r²SCAN gives interstitial Co at the perfect screw dislocation in Si (Fd-3m) (Burgers vector 1/2⟨110⟩, line along ⟨110⟩, core structure: glide set, reconstructed with a double period, one defect per 15.4 Å of line) (remark: not checked against measurements) a transition level above the bulk valence band (0/-1, at the core) of 0.37 eV and a transition level above the bulk valence band (+1/0, in the bulk) of 0.55 eV.

r²SCAN gives interstitial Li at the Si core of the basal 90° Shockley partial in SiC (P63mc) (4H polytype, Burgers vector 1/3⟨1-100⟩, line along ⟨11-20⟩, glide plane (0001), core structure: glide set, with the single-period reconstruction, one defect per 12.3 Å of line) (remark: not checked against measurements) a transition level above the bulk valence band (+1/0, at the core) of 1.99 eV.